Simulation summary

Crystal & Symmetry & Case & Method & Remark & ⁴⁷Ti QCC [MHz] \\
\hline
rutile TiO$_{2}$ & P4$_{2}$/mnm, tetragonal & rhodium incorporated on the titanium sublattice (Rh$_{Ti}$), charge +2, spin 3/2, about C2 symmetry, nucleus: Ti with 6 O at 1.80 to 2.19 Å, 3.07 Å from the atom with the most spin, mean of 2 alike & DD-PBE0 on HSE06 geometries & not checked against measurements; the ground state is unsure & 20.5 \\